Computed values

free-standing (001) slab of monoclinic (P21/c) Hf0.5Zr0.5O2 with 6 cation layers, Hf and Zr in alternate planes, 2×1 cell, bare, doped with 1 Ta for Hf and 1 N for O per 53 Å² cell, dopants in the middle layers by one-shot HSE06 on r2SCAN+rVV10 orbitals and geometries (remark: not checked against measurements) => incorporation energy of Ta from monoclinic TaON, with monoclinic HfO2 as by-product 0.526 eV per Ta